At the r2SCAN+rVV10 level, pyrrole adsorbed on bare Co(0001) (coverage 1.19 per nm², intact) shows a shortest interfacial C-Co bond, adsorbate C to substrate Co of 2.08 Å, a shortest interfacial N-Co bond, adsorbate N to substrate Co of 2.02 Å, a largest adsorption-induced change in C-N bond length of 0.073 Å, a largest-magnitude change in C-C bond length on adsorption (signed) of 0.060 Å and a largest adsorption-induced change in N-H bond length of 0.010 Å.